First-principles data

According to PBEsol, BaPt2Al2 [I4/mmm] has a bulk elastic modulus of 79 GPa.

At the HISS level, a Ge dopant on a Si site (GeSi) in Nb2Cr3Si [P63/mmc] (1 of 6 replaced) shows a DOS near EF (about ±0.4 eV) of 0.278 states/eV per atom.

According to HSE06, ordered Ta0.5Nb0.5W [P4/mmm] (remark: doubtful: it includes the strain energy of another functional's geometry) has a formation enthalpy of -0.07 eV/atom.

At the MS0 level, TaPt (1 1 0) [Pmma] (9.5 Å thick film) (remark: doubtful: it includes the strain energy of another functional's geometry) shows a surface energy γ of 2.70 J/m^2.

At the r²SCAN level, Pt7SnSb2 (1 0 0) [I4/mmm] (5.9 Å thick film) shows a surface energy γ of 1.33 J/m^2.

At the r²SCAN level, La3NPSb (0 1 0) [P21/m] (12.9 Å thick film) shows a surface energy γ of 0.99 J/m^2.

According to r²SCAN, neutral interstitial P (P(i)) in ordered Ta0.5Nb0.5P [Pc] (32 atoms/cell) has a displacement d_max of the most displaced host atom of 0.319 Å.

At the HSE06 level, P substituting for Si (site 1 of 8) in GeSi8C [R3m] (1 in 32) shows a DOS near EF (about ±0.4 eV) of 0.055 states/eV per atom.